Relaxed structures from a DFT study of an ordered alloy with Ge on 1 of 8 Ga sites in GaAs (F-43m); neutral Ga7GeAs8 cell of symmetry F-43m, in shear on (111) along [11-2]

They can include metastable forms, forms that only their symmetry keeps from distorting, and reference structures, such as a clean host or a free molecule. Many lattices were held, and may come from another functional.

The crystal with its guest (Ga7GeAs8), relaxed in r2SCAN with the lattice free:
{"group": "R3m", "cell": {"a": 8.068, "c": 19.765}, "sites": [["As", "3a", 0, 0, 0.3751], ["As", "3a", 0, 0, 0.8728], ["As", "9b", 0.0057, 0.5029, 0.3757], ["As", "9b", 0.1668, 0.3337, 0.2083], ["Ga", "3a", 0, 0, 0.5], ["Ga", "9b", 0.001, 0.5005, 0.9998], ["Ga", "9b", 0.1672, 0.3344, 0.8336], ["Ge", "3a", 0, 0, 0]]}

The crystal with its guest (Ga7GeAs8), relaxed in r2SCAN with its shear strain held at 1.4% and its other strains free:
{"group": "Cm", "cell": {"a": 13.916, "b": 8.072, "c": 8.121, "beta": 125.5}, "sites": [["As", "2a", 0.3726, 0.5, 0.6169], ["As", "2a", 0.3733, 0.5, 0.1282], ["As", "2a", 0.3756, 0, 0.1262], ["As", "2a", 0.3756, 0, 0.6257], ["As", "4b", 0.1253, 0.2502, 0.6257], ["As", "4b", 0.1271, 0.2534, 0.1275], ["Ga", "2a", 0.0001, 0.5, 0.5001], ["Ga", "2a", 0.0007, 0, 0.5004], ["Ga", "2a", 0.4993, 0, 0.9994], ["Ga", "4b", 0.2497, 0.2488, 0.5003], ["Ga", "4b", 0.2499, 0.249, 0.9993], ["Ge", "2a", 0.4986, 0.5, 0.9976]]}

The crystal with its guest (Ga7GeAs8), relaxed in r2SCAN with its shear strain held at 3.5% and its other strains free:
{"group": "Cm", "cell": {"a": 13.841, "b": 8.074, "c": 8.203, "beta": 125.94}, "sites": [["As", "2a", 0.3724, 0.5, 0.6151], ["As", "2a", 0.3738, 0.5, 0.1301], ["As", "2a", 0.3764, 0, 0.6266], ["As", "2a", 0.3765, 0, 0.1274], ["As", "4b", 0.1261, 0.2501, 0.6268], ["As", "4b", 0.127, 0.2519, 0.1276], ["Ga", "2a", 0.0003, 0.5, 0.5003], ["Ga", "2a", 0.0007, 0, 0.5002], ["Ga", "2a", 0.4993, 0, 0.9993], ["Ga", "4b", 0.2493, 0.2482, 0.4996], ["Ga", "4b", 0.2498, 0.2486, 0.9993], ["Ge", "2a", 0.496, 0.5, 0.9945]]}

The crystal with its guest (Ga7GeAs8), relaxed in r2SCAN with its shear strain held at 7% and its other strains free:
{"group": "Cm", "cell": {"a": 13.748, "b": 8.068, "c": 8.345, "beta": 126.91}, "sites": [["As", "2a", 0.3736, 0.5, 0.6148], ["As", "2a", 0.3741, 0.5, 0.133], ["As", "2a", 0.3779, 0, 0.6276], ["As", "2a", 0.378, 0, 0.129], ["As", "4b", 0.1268, 0.2497, 0.1272], ["As", "4b", 0.1277, 0.2499, 0.628], ["Ga", "2a", 0.0005, 0, 0.5002], ["Ga", "2a", 0.0007, 0.5, 0.5004], ["Ga", "2a", 0.4987, 0, 0.9985], ["Ga", "4b", 0.2489, 0.2476, 0.4986], ["Ga", "4b", 0.249, 0.2476, 0.9987], ["Ge", "2a", 0.4918, 0.5, 0.9912]]}

The crystal with its guest (Ga7GeAs8), relaxed in r2SCAN with its shear strain held at 10.5% and its other strains free:
{"group": "Cm", "cell": {"a": 13.647, "b": 8.07, "c": 8.478, "beta": 127.88}, "sites": [["As", "2a", 0.3749, 0.5, 0.6147], ["As", "2a", 0.3749, 0.5, 0.1352], ["As", "2a", 0.3791, 0, 0.1306], ["As", "2a", 0.3792, 0, 0.6286], ["As", "4b", 0.1266, 0.248, 0.1272], ["As", "4b", 0.1292, 0.2498, 0.6295], ["Ga", "2a", 0.0003, 0, 0.4996], ["Ga", "2a", 0.0009, 0.5, 0.5006], ["Ga", "2a", 0.4977, 0, 0.9975], ["Ga", "4b", 0.2482, 0.2471, 0.9982], ["Ga", "4b", 0.2485, 0.2472, 0.4979], ["Ge", "2a", 0.488, 0.5, 0.9877]]}

The crystal with its guest (Ga7GeAs8), relaxed in r2SCAN with its shear strain held at 14% and its other strains free:
{"group": "Cm", "cell": {"a": 13.552, "b": 8.082, "c": 8.609, "beta": 128.91}, "sites": [["As", "2a", 0.3753, 0.5, 0.6151], ["As", "2a", 0.3755, 0.5, 0.1363], ["As", "2a", 0.3806, 0, 0.6297], ["As", "2a", 0.3807, 0, 0.1322], ["As", "4b", 0.1267, 0.2464, 0.127], ["As", "4b", 0.1304, 0.2494, 0.6307], ["Ga", "2a", 0.0012, 0.5, 0.5011], ["Ga", "2a", 0.4973, 0, 0.997], ["Ga", "2a", 0.4994, 0.5, 0.4992], ["Ga", "4b", 0.2477, 0.2466, 0.4971], ["Ga", "4b", 0.2478, 0.2465, 0.9976], ["Ge", "2a", 0.4846, 0.5, 0.9846]]}

The crystal with its guest (Ga7GeAs8), relaxed in r2SCAN with its shear strain held at 17.5% and its other strains free:
{"group": "Cm", "cell": {"a": 13.453, "b": 8.107, "c": 8.732, "beta": 129.95}, "sites": [["As", "2a", 0.3757, 0.5, 0.6162], ["As", "2a", 0.3757, 0.5, 0.1356], ["As", "2a", 0.3821, 0, 0.6314], ["As", "2a", 0.3822, 0, 0.1336], ["As", "4b", 0.1276, 0.2455, 0.1278], ["As", "4b", 0.1309, 0.2489, 0.6312], ["Ga", "2a", 0.0011, 0.5, 0.501], ["Ga", "2a", 0.4973, 0, 0.997], ["Ga", "2a", 0.4978, 0.5, 0.4974], ["Ga", "4b", 0.2471, 0.2458, 0.497], ["Ga", "4b", 0.2471, 0.2457, 0.9964], ["Ge", "2a", 0.4829, 0.5, 0.9829]]}

The crystal with its guest (Ga7GeAs8), relaxed in r2SCAN with its shear strain held at 21% and its other strains free:
{"group": "Cm", "cell": {"a": 13.364, "b": 8.139, "c": 8.855, "beta": 131.03}, "sites": [["As", "2a", 0.3758, 0.5, 0.1342], ["As", "2a", 0.376, 0.5, 0.6176], ["As", "2a", 0.3833, 0, 0.633], ["As", "2a", 0.3834, 0, 0.1344], ["As", "4b", 0.1289, 0.2452, 0.1292], ["As", "4b", 0.1312, 0.2486, 0.6314], ["Ga", "2a", 0.0005, 0.5, 0.5004], ["Ga", "2a", 0.4961, 0.5, 0.4955], ["Ga", "2a", 0.4972, 0, 0.997], ["Ga", "4b", 0.2463, 0.2453, 0.995], ["Ga", "4b", 0.2464, 0.2454, 0.4972], ["Ge", "2a", 0.4823, 0.5, 0.9821]]}

The crystal with its guest (Ga7GeAs8), relaxed in r2SCAN with its shear strain held at 24.5% and its other strains free:
{"group": "Cm", "cell": {"a": 13.285, "b": 8.173, "c": 8.978, "beta": 132.15}, "sites": [["As", "2a", 0.3758, 0.5, 0.1328], ["As", "2a", 0.3761, 0.5, 0.6193], ["As", "2a", 0.3846, 0, 0.6344], ["As", "2a", 0.3848, 0, 0.1352], ["As", "4b", 0.1306, 0.2451, 0.1308], ["As", "4b", 0.1312, 0.2482, 0.6315], ["Ga", "2a", 0.4942, 0.5, 0.4938], ["Ga", "2a", 0.4972, 0, 0.9968], ["Ga", "2a", 0.4994, 0, 0.4993], ["Ga", "4b", 0.2455, 0.2447, 0.9935], ["Ga", "4b", 0.2455, 0.245, 0.4973], ["Ge", "2a", 0.4821, 0.5, 0.9822]]}

The crystal with its guest (Ga7GeAs8), relaxed in r2SCAN with its shear strain held at 28% and its other strains free:
{"group": "Cm", "cell": {"a": 13.216, "b": 8.207, "c": 9.101, "beta": 133.28}, "sites": [["As", "2a", 0.3757, 0.5, 0.1314], ["As", "2a", 0.3758, 0.5, 0.6201], ["As", "2a", 0.3863, 0, 0.6364], ["As", "2a", 0.3864, 0, 0.1365], ["As", "4b", 0.1317, 0.2478, 0.6318], ["As", "4b", 0.1322, 0.245, 0.1323], ["Ga", "2a", 0.4922, 0.5, 0.4919], ["Ga", "2a", 0.4968, 0, 0.9968], ["Ga", "2a", 0.4991, 0, 0.499], ["Ga", "4b", 0.2445, 0.2442, 0.9922], ["Ga", "4b", 0.2446, 0.2443, 0.4967], ["Ge", "2a", 0.4817, 0.5, 0.9817]]}

The crystal with its guest (Ga7GeAs8), relaxed in r2SCAN with its shear strain held at 31.5% and its other strains free:
{"group": "Cm", "cell": {"a": 13.154, "b": 8.239, "c": 9.223, "beta": 134.43}, "sites": [["As", "2a", 0.3755, 0.5, 0.13], ["As", "2a", 0.3757, 0.5, 0.6214], ["As", "2a", 0.3878, 0, 0.1377], ["As", "2a", 0.3881, 0, 0.6384], ["As", "4b", 0.1323, 0.2475, 0.6323], ["As", "4b", 0.134, 0.2452, 0.134], ["Ga", "2a", 0.4903, 0.5, 0.4903], ["Ga", "2a", 0.496, 0, 0.9961], ["Ga", "2a", 0.4986, 0, 0.4985], ["Ga", "4b", 0.2433, 0.2439, 0.9905], ["Ga", "4b", 0.2436, 0.2438, 0.4962], ["Ge", "2a", 0.4817, 0.5, 0.9818]]}

The crystal with its guest (Ga7GeAs8), relaxed in r2SCAN with its shear strain held at 35% and its other strains free:
{"group": "Cm", "cell": {"a": 13.087, "b": 8.265, "c": 9.174, "beta": 134.41}, "sites": [["As", "2a", 0.2469, 0.5, 0.8701], ["As", "2a", 0.2493, 0.5, 0.3607], ["As", "2a", 0.2508, 0, 0.8621], ["As", "2a", 0.2529, 0, 0.376], ["As", "4b", 0.4999, 0.248, 0.3673], ["As", "4b", 0.5, 0.2542, 0.8635], ["Ga", "2a", 0.0001, 0, 0.5042], ["Ga", "2a", 0.0002, 0.5, 0.0051], ["Ga", "2a", 0.5, 0, 0.5106], ["Ga", "4b", 0.2468, 0.2558, 0.5048], ["Ga", "4b", 0.2533, 0.2442, 0.0113], ["Ge", "2a", 0.5, 0.5, 0.0175]]}

The crystal with its guest (Ga7GeAs8), relaxed in r2SCAN with its shear strain held at 38.5% and its other strains free:
{"group": "Cm", "cell": {"a": 13.0, "b": 8.286, "c": 8.954, "beta": 133.21}, "sites": [["As", "2a", 0.2479, 0.5, 0.8695], ["As", "2a", 0.2487, 0.5, 0.3593], ["As", "2a", 0.2513, 0, 0.8622], ["As", "2a", 0.2516, 0, 0.3726], ["As", "4b", 0.4998, 0.2539, 0.8611], ["As", "4b", 0.4999, 0.2487, 0.3664], ["Ga", "2a", 0.0002, 0.5, 0.0064], ["Ga", "2a", 0.0002, 0.5, 0.5112], ["Ga", "2a", 0.0004, 0, 0.5075], ["Ga", "4b", 0.2468, 0.2552, 0.5061], ["Ga", "4b", 0.2535, 0.2447, 0.0134], ["Ge", "2a", 0.4996, 0.5, 0.0172]]}

The crystal with its guest (Ga7GeAs8), relaxed in r2SCAN with its shear strain held at 42% and its other strains free:
{"group": "Cm", "cell": {"a": 12.904, "b": 8.312, "c": 8.727, "beta": 131.96}, "sites": [["As", "2a", 0.2479, 0.5, 0.8687], ["As", "2a", 0.2481, 0.5, 0.3571], ["As", "2a", 0.2511, 0, 0.8606], ["As", "2a", 0.2514, 0, 0.3704], ["As", "4b", 0.4997, 0.2541, 0.8597], ["As", "4b", 0.4998, 0.2488, 0.3642], ["Ga", "2a", 0, 0.5, 0.008], ["Ga", "2a", 0.0004, 0, 0.5088], ["Ga", "2a", 0.0009, 0.5, 0.5124], ["Ga", "4b", 0.2479, 0.2549, 0.5086], ["Ga", "4b", 0.2529, 0.2447, 0.0147], ["Ge", "2a", 0.4995, 0.5, 0.0194]]}

The crystal with its guest (Ga7GeAs8), relaxed in r2SCAN with its shear strain held at 49% and its other strains free:
{"group": "Cm", "cell": {"a": 12.76, "b": 8.321, "c": 8.305, "beta": 129.46}, "sites": [["As", "2a", 0.2464, 0.5, 0.3519], ["As", "2a", 0.2473, 0.5, 0.865], ["As", "2a", 0.2517, 0, 0.3641], ["As", "2a", 0.2524, 0, 0.8592], ["As", "4b", 0.4987, 0.2554, 0.8536], ["As", "4b", 0.5, 0.2507, 0.3602], ["Ga", "2a", 0.0003, 0.5, 0.0108], ["Ga", "2a", 0.0011, 0, 0.5174], ["Ga", "2a", 0.0023, 0.5, 0.5154], ["Ga", "4b", 0.2482, 0.2535, 0.5124], ["Ga", "4b", 0.2529, 0.2452, 0.0199], ["Ge", "2a", 0.4989, 0.5, 0.0242]]}

The crystal with its guest (Ga7GeAs8), relaxed in r2SCAN with its shear strain held at 45.5% and its other strains free:
{"group": "Cm", "cell": {"a": 12.815, "b": 8.335, "c": 8.504, "beta": 130.7}, "sites": [["As", "2a", 0.2476, 0.5, 0.3547], ["As", "2a", 0.248, 0.5, 0.8679], ["As", "2a", 0.2513, 0, 0.3684], ["As", "2a", 0.2517, 0, 0.8595], ["As", "4b", 0.4992, 0.2548, 0.8571], ["As", "4b", 0.4997, 0.2491, 0.3624], ["Ga", "2a", 0.0005, 0.5, 0.0089], ["Ga", "2a", 0.0007, 0, 0.5117], ["Ga", "2a", 0.0015, 0.5, 0.5145], ["Ga", "4b", 0.2478, 0.2547, 0.5101], ["Ga", "4b", 0.2529, 0.2446, 0.0167], ["Ge", "2a", 0.4994, 0.5, 0.0217]]}

The crystal with its guest (Ga7GeAs8), relaxed in PBEsol with its shear strain held at 1.4% and its other strains free:
{"group": "Cm", "cell": {"a": 13.891, "b": 8.061, "c": 8.105, "beta": 125.52}, "sites": [["As", "2a", 0.3728, 0.5, 0.6176], ["As", "2a", 0.3733, 0.5, 0.128], ["As", "2a", 0.3756, 0, 0.1262], ["As", "2a", 0.3756, 0, 0.6255], ["As", "4b", 0.1252, 0.2504, 0.6254], ["As", "4b", 0.1272, 0.2535, 0.1275], ["Ga", "2a", 0.0009, 0, 0.5007], ["Ga", "2a", 0.4989, 0, 0.999], ["Ga", "2a", 0.5, 0, 0.5], ["Ga", "4b", 0.2498, 0.2487, 0.5007], ["Ga", "4b", 0.2499, 0.2488, 0.9989], ["Ge", "2a", 0.4989, 0.5, 0.998]]}

The crystal with its guest (Ga7GeAs8), relaxed in PBEsol with its shear strain held at 3.5% and its other strains free:
{"group": "Cm", "cell": {"a": 13.823, "b": 8.058, "c": 8.19, "beta": 126.0}, "sites": [["As", "2a", 0.3728, 0.5, 0.616], ["As", "2a", 0.3738, 0.5, 0.1298], ["As", "2a", 0.3765, 0, 0.6266], ["As", "2a", 0.3765, 0, 0.1274], ["As", "4b", 0.126, 0.2503, 0.6265], ["As", "4b", 0.1272, 0.252, 0.1277], ["Ga", "2a", 0.0009, 0, 0.5004], ["Ga", "2a", 0.499, 0, 0.9989], ["Ga", "2a", 0.5, 0, 0.4999], ["Ga", "4b", 0.2493, 0.2481, 0.5], ["Ga", "4b", 0.2496, 0.2484, 0.9988], ["Ge", "2a", 0.4963, 0.5, 0.995]]}

The crystal with its guest (Ga7GeAs8), relaxed in PBEsol with its shear strain held at 7% and its other strains free:
{"group": "Cm", "cell": {"a": 13.717, "b": 8.062, "c": 8.326, "beta": 126.92}, "sites": [["As", "2a", 0.3736, 0.5, 0.6162], ["As", "2a", 0.374, 0.5, 0.132], ["As", "2a", 0.3779, 0, 0.6279], ["As", "2a", 0.378, 0, 0.1288], ["As", "4b", 0.1272, 0.2501, 0.6276], ["As", "4b", 0.1272, 0.2501, 0.1277], ["Ga", "2a", 0.0001, 0.5, 0.4998], ["Ga", "2a", 0.0005, 0, 0.5002], ["Ga", "2a", 0.4987, 0, 0.9984], ["Ga", "4b", 0.2488, 0.2474, 0.4991], ["Ga", "4b", 0.2489, 0.2474, 0.998], ["Ge", "2a", 0.4928, 0.5, 0.9923]]}

The crystal with its guest (Ga7GeAs8), relaxed in PBEsol with its shear strain held at 10.5% and its other strains free:
{"group": "Cm", "cell": {"a": 13.616, "b": 8.065, "c": 8.459, "beta": 127.9}, "sites": [["As", "2a", 0.3746, 0.5, 0.6164], ["As", "2a", 0.3746, 0.5, 0.1333], ["As", "2a", 0.3794, 0, 0.6292], ["As", "2a", 0.3795, 0, 0.1305], ["As", "4b", 0.1275, 0.2486, 0.1279], ["As", "4b", 0.1284, 0.2497, 0.6288], ["Ga", "2a", 0.0002, 0.5, 0.5], ["Ga", "2a", 0.4981, 0, 0.9978], ["Ga", "2a", 0.4996, 0.5, 0.4991], ["Ga", "4b", 0.2481, 0.2467, 0.9971], ["Ga", "4b", 0.2481, 0.2469, 0.4984], ["Ge", "2a", 0.4896, 0.5, 0.9893]]}

The crystal with its guest (Ga7GeAs8), relaxed in PBEsol with its shear strain held at 14% and its other strains free:
{"group": "Cm", "cell": {"a": 13.52, "b": 8.074, "c": 8.588, "beta": 128.93}, "sites": [["As", "2a", 0.3752, 0.5, 0.1344], ["As", "2a", 0.3753, 0.5, 0.6167], ["As", "2a", 0.3809, 0, 0.6303], ["As", "2a", 0.381, 0, 0.1322], ["As", "4b", 0.1278, 0.2473, 0.1281], ["As", "4b", 0.1297, 0.2494, 0.63], ["Ga", "2a", 0.0004, 0.5, 0.5001], ["Ga", "2a", 0.4973, 0, 0.9969], ["Ga", "2a", 0.4988, 0.5, 0.4984], ["Ga", "4b", 0.2474, 0.2461, 0.9964], ["Ga", "4b", 0.2474, 0.2463, 0.4977], ["Ge", "2a", 0.4865, 0.5, 0.9865]]}

The crystal with its guest (Ga7GeAs8), relaxed in PBEsol with its shear strain held at 17.5% and its other strains free:
{"group": "Cm", "cell": {"a": 13.424, "b": 8.094, "c": 8.712, "beta": 129.98}, "sites": [["As", "2a", 0.3755, 0.5, 0.1343], ["As", "2a", 0.3755, 0.5, 0.6172], ["As", "2a", 0.3825, 0, 0.6319], ["As", "2a", 0.3827, 0, 0.1339], ["As", "4b", 0.1283, 0.2463, 0.1286], ["As", "4b", 0.1309, 0.249, 0.6312], ["Ga", "2a", 0.0004, 0.5, 0.5002], ["Ga", "2a", 0.4967, 0, 0.9963], ["Ga", "2a", 0.4979, 0.5, 0.4975], ["Ga", "4b", 0.2466, 0.2455, 0.497], ["Ga", "4b", 0.2467, 0.2454, 0.9956], ["Ge", "2a", 0.4841, 0.5, 0.984]]}

The crystal with its guest (Ga7GeAs8), relaxed in PBEsol with its shear strain held at 21% and its other strains free:
{"group": "Cm", "cell": {"a": 13.333, "b": 8.122, "c": 8.833, "beta": 131.06}, "sites": [["As", "2a", 0.3752, 0.5, 0.6178], ["As", "2a", 0.3752, 0.5, 0.1331], ["As", "2a", 0.3843, 0, 0.6339], ["As", "2a", 0.3846, 0, 0.1355], ["As", "4b", 0.1296, 0.2455, 0.1298], ["As", "4b", 0.1314, 0.2485, 0.6318], ["Ga", "2a", 0.0001, 0.5, 0.5], ["Ga", "2a", 0.4961, 0.5, 0.4958], ["Ga", "2a", 0.4967, 0, 0.9964], ["Ga", "4b", 0.2457, 0.2446, 0.4966], ["Ga", "4b", 0.2458, 0.2444, 0.9943], ["Ge", "2a", 0.4828, 0.5, 0.9827]]}

The crystal with its guest (Ga7GeAs8), relaxed in PBEsol with its shear strain held at 24.5% and its other strains free:
{"group": "Cm", "cell": {"a": 13.248, "b": 8.157, "c": 8.952, "beta": 132.18}, "sites": [["As", "2a", 0.3748, 0.5, 0.1311], ["As", "2a", 0.3748, 0.5, 0.619], ["As", "2a", 0.3861, 0, 0.6359], ["As", "2a", 0.3864, 0, 0.1368], ["As", "4b", 0.1314, 0.2478, 0.6316], ["As", "4b", 0.1316, 0.2454, 0.1317], ["Ga", "2a", 0.4934, 0.5, 0.4932], ["Ga", "2a", 0.497, 0, 0.9966], ["Ga", "2a", 0.4994, 0, 0.4992], ["Ga", "4b", 0.2448, 0.2438, 0.4967], ["Ga", "4b", 0.2449, 0.2437, 0.9926], ["Ge", "2a", 0.4826, 0.5, 0.9827]]}

The crystal with its guest (Ga7GeAs8), relaxed in PBEsol with its shear strain held at 28% and its other strains free:
{"group": "Cm", "cell": {"a": 13.17, "b": 8.192, "c": 9.07, "beta": 133.32}, "sites": [["As", "2a", 0.3747, 0.5, 0.1292], ["As", "2a", 0.3748, 0.5, 0.6205], ["As", "2a", 0.3878, 0, 0.6381], ["As", "2a", 0.3879, 0, 0.1379], ["As", "4b", 0.1312, 0.2474, 0.6313], ["As", "4b", 0.1341, 0.2454, 0.1342], ["Ga", "2a", 0.4906, 0.5, 0.4905], ["Ga", "2a", 0.4971, 0, 0.997], ["Ga", "2a", 0.4982, 0, 0.4981], ["Ga", "4b", 0.2438, 0.2433, 0.4966], ["Ga", "4b", 0.2438, 0.2432, 0.9907], ["Ge", "2a", 0.4832, 0.5, 0.9831]]}

The crystal with its guest (Ga7GeAs8), relaxed in PBEsol with its shear strain held at 31.5% and its other strains free:
{"group": "Cm", "cell": {"a": 13.104, "b": 8.221, "c": 9.189, "beta": 134.46}, "sites": [["As", "2a", 0.3753, 0.5, 0.1284], ["As", "2a", 0.3755, 0.5, 0.6226], ["As", "2a", 0.389, 0, 0.1384], ["As", "2a", 0.3893, 0, 0.6401], ["As", "4b", 0.1314, 0.2475, 0.6314], ["As", "4b", 0.1365, 0.2457, 0.1365], ["Ga", "2a", 0.4889, 0.5, 0.4888], ["Ga", "2a", 0.4962, 0, 0.4962], ["Ga", "2a", 0.4966, 0, 0.9967], ["Ga", "4b", 0.2423, 0.2432, 0.9887], ["Ga", "4b", 0.2425, 0.2432, 0.4959], ["Ge", "2a", 0.4836, 0.5, 0.9837]]}

The crystal with its guest (Ga7GeAs8), relaxed in PBEsol with its shear strain held at 35% and its other strains free:
{"group": "Cm", "cell": {"a": 13.024, "b": 8.243, "c": 9.125, "beta": 134.38}, "sites": [["As", "2a", 0.2478, 0.5, 0.8705], ["As", "2a", 0.2487, 0.5, 0.359], ["As", "2a", 0.251, 0, 0.8606], ["As", "2a", 0.2522, 0, 0.3752], ["As", "4b", 0.0001, 0.2461, 0.8615], ["As", "4b", 0.4999, 0.2481, 0.3672], ["Ga", "2a", 0.0001, 0.5, 0.0051], ["Ga", "2a", 0.4997, 0.5, 0.5061], ["Ga", "2a", 0.5, 0, 0.5117], ["Ga", "4b", 0.2467, 0.2562, 0.5062], ["Ga", "4b", 0.2535, 0.2437, 0.0125], ["Ge", "2a", 0.0002, 0, 0.0169]]}

The crystal with its guest (Ga7GeAs8), relaxed in PBEsol with its shear strain held at 38.5% and its other strains free:
{"group": "Cm", "cell": {"a": 12.923, "b": 8.273, "c": 8.889, "beta": 133.19}, "sites": [["As", "2a", 0.2473, 0.5, 0.8684], ["As", "2a", 0.2486, 0.5, 0.3576], ["As", "2a", 0.2509, 0, 0.8595], ["As", "2a", 0.2524, 0, 0.3731], ["As", "4b", 0.4998, 0.2487, 0.3644], ["As", "4b", 0.4999, 0.2544, 0.8607], ["Ga", "2a", 0, 0, 0.508], ["Ga", "2a", 0.0002, 0.5, 0.0069], ["Ga", "2a", 0.0003, 0.5, 0.5117], ["Ga", "4b", 0.2479, 0.2556, 0.5089], ["Ga", "4b", 0.2525, 0.2441, 0.0134], ["Ge", "2a", 0.5, 0.5, 0.02]]}

The crystal with its guest (Ga7GeAs8), relaxed in PBEsol with its shear strain held at 33.39% and its other strains free:
{"group": "Cm", "cell": {"a": 13.067, "b": 8.235, "c": 9.228, "beta": 134.91}, "sites": [["As", "2a", 0.2472, 0.5, 0.87], ["As", "2a", 0.2492, 0.5, 0.3598], ["As", "2a", 0.2507, 0, 0.8614], ["As", "2a", 0.2528, 0, 0.3765], ["As", "4b", 0.0001, 0.2461, 0.863], ["As", "4b", 0.5, 0.2482, 0.3675], ["Ga", "2a", 0.4996, 0, 0.51], ["Ga", "2a", 0.4998, 0, 0.0048], ["Ga", "2a", 0.5, 0.5, 0.5054], ["Ga", "4b", 0.2468, 0.2565, 0.5054], ["Ga", "4b", 0.2534, 0.2439, 0.0116], ["Ge", "2a", 0.0002, 0, 0.0169]]}

The crystal with its guest (Ga7GeAs8), relaxed in RPBE with its shear strain held at 1.4% and its other strains free:
{"group": "Cm", "cell": {"a": 14.259, "b": 8.274, "c": 8.321, "beta": 125.5}, "sites": [["As", "2a", 0.3729, 0.5, 0.6184], ["As", "2a", 0.3735, 0.5, 0.1276], ["As", "2a", 0.3755, 0, 0.6255], ["As", "2a", 0.3755, 0, 0.1261], ["As", "4b", 0.1251, 0.2503, 0.6253], ["As", "4b", 0.127, 0.2531, 0.1273], ["Ga", "2a", 0.001, 0, 0.5008], ["Ga", "2a", 0.4988, 0, 0.9988], ["Ga", "2a", 0.5, 0, 0.5], ["Ga", "4b", 0.2498, 0.2486, 0.5009], ["Ga", "4b", 0.2499, 0.2487, 0.9987], ["Ge", "2a", 0.499, 0.5, 0.9983]]}

The crystal with its guest (Ga7GeAs8), relaxed in RPBE with its shear strain held at 3.5% and its other strains free:
{"group": "Cm", "cell": {"a": 14.18, "b": 8.275, "c": 8.405, "beta": 125.91}, "sites": [["As", "2a", 0.3729, 0.5, 0.6176], ["As", "2a", 0.3739, 0.5, 0.1287], ["As", "2a", 0.3761, 0, 0.6263], ["As", "2a", 0.3762, 0, 0.127], ["As", "4b", 0.1255, 0.2502, 0.626], ["As", "4b", 0.1272, 0.2523, 0.1278], ["Ga", "2a", 0.0006, 0, 0.5001], ["Ga", "2a", 0.4988, 0, 0.9987], ["Ga", "2a", 0.4999, 0, 0.4999], ["Ga", "4b", 0.2495, 0.2483, 0.5004], ["Ga", "4b", 0.2497, 0.2484, 0.9984], ["Ge", "2a", 0.4976, 0.5, 0.9964]]}

The crystal with its guest (Ga7GeAs8), relaxed in RPBE with its shear strain held at 7% and its other strains free:
{"group": "Cm", "cell": {"a": 14.066, "b": 8.286, "c": 8.544, "beta": 126.79}, "sites": [["As", "2a", 0.3734, 0.5, 0.6173], ["As", "2a", 0.3742, 0.5, 0.1302], ["As", "2a", 0.3772, 0, 0.6275], ["As", "2a", 0.3773, 0, 0.1282], ["As", "4b", 0.1262, 0.2499, 0.6267], ["As", "4b", 0.1276, 0.2508, 0.1282], ["Ga", "2a", 0.4988, 0, 0.9986], ["Ga", "2a", 0.4996, 0.5, 0.4992], ["Ga", "2a", 0.5, 0, 0.4998], ["Ga", "4b", 0.2491, 0.2477, 0.4999], ["Ga", "4b", 0.2492, 0.2477, 0.9977], ["Ge", "2a", 0.4952, 0.5, 0.9943]]}

The crystal with its guest (Ga7GeAs8), relaxed in RPBE with its shear strain held at 10.5% and its other strains free:
{"group": "Cm", "cell": {"a": 13.961, "b": 8.297, "c": 8.682, "beta": 127.74}, "sites": [["As", "2a", 0.3741, 0.5, 0.6178], ["As", "2a", 0.3745, 0.5, 0.1311], ["As", "2a", 0.3784, 0, 0.6286], ["As", "2a", 0.3785, 0, 0.1292], ["As", "4b", 0.1269, 0.2495, 0.6274], ["As", "4b", 0.1281, 0.2497, 0.1286], ["Ga", "2a", 0.4985, 0.5, 0.498], ["Ga", "2a", 0.4987, 0, 0.9983], ["Ga", "2a", 0.5, 0, 0.4998], ["Ga", "4b", 0.2486, 0.2473, 0.4996], ["Ga", "4b", 0.2487, 0.2472, 0.9968], ["Ge", "2a", 0.493, 0.5, 0.9925]]}

The crystal with its guest (Ga7GeAs8), relaxed in RPBE with its shear strain held at 14% and its other strains free:
{"group": "Cm", "cell": {"a": 13.87, "b": 8.304, "c": 8.819, "beta": 128.78}, "sites": [["As", "2a", 0.3748, 0.5, 0.6183], ["As", "2a", 0.375, 0.5, 0.1318], ["As", "2a", 0.3797, 0, 0.6299], ["As", "2a", 0.3798, 0, 0.1305], ["As", "4b", 0.1277, 0.2491, 0.6281], ["As", "4b", 0.1287, 0.2485, 0.1291], ["Ga", "2a", 0.4972, 0.5, 0.4966], ["Ga", "2a", 0.4984, 0, 0.9981], ["Ga", "2a", 0.5, 0, 0.4998], ["Ga", "4b", 0.2479, 0.2466, 0.9959], ["Ga", "4b", 0.248, 0.2468, 0.4992], ["Ge", "2a", 0.4905, 0.5, 0.9903]]}

The crystal with its guest (Ga7GeAs8), relaxed in RPBE with its shear strain held at 17.5% and its other strains free:
{"group": "Cm", "cell": {"a": 13.784, "b": 8.315, "c": 8.953, "beta": 129.86}, "sites": [["As", "2a", 0.3753, 0.5, 0.6186], ["As", "2a", 0.3754, 0.5, 0.1324], ["As", "2a", 0.3813, 0, 0.6314], ["As", "2a", 0.3813, 0, 0.1319], ["As", "4b", 0.1287, 0.2486, 0.629], ["As", "4b", 0.1292, 0.2472, 0.1296], ["Ga", "2a", 0.0002, 0.5, 0.5], ["Ga", "2a", 0.4958, 0.5, 0.4953], ["Ga", "2a", 0.4982, 0, 0.998], ["Ga", "4b", 0.2472, 0.2461, 0.9951], ["Ga", "4b", 0.2473, 0.2461, 0.4988], ["Ge", "2a", 0.4877, 0.5, 0.9875]]}

The crystal with its guest (Ga7GeAs8), relaxed in RPBE with its shear strain held at 21% and its other strains free:
{"group": "Cm", "cell": {"a": 13.704, "b": 8.334, "c": 9.083, "beta": 130.97}, "sites": [["As", "2a", 0.3754, 0.5, 0.1322], ["As", "2a", 0.3755, 0.5, 0.6189], ["As", "2a", 0.383, 0, 0.1334], ["As", "2a", 0.383, 0, 0.6329], ["As", "4b", 0.1296, 0.2482, 0.6299], ["As", "4b", 0.1299, 0.2461, 0.1302], ["Ga", "2a", 0.0004, 0.5, 0.5001], ["Ga", "2a", 0.4942, 0.5, 0.4937], ["Ga", "2a", 0.4983, 0, 0.9979], ["Ga", "4b", 0.2465, 0.2453, 0.9943], ["Ga", "4b", 0.2466, 0.2455, 0.4984], ["Ge", "2a", 0.485, 0.5, 0.985]]}
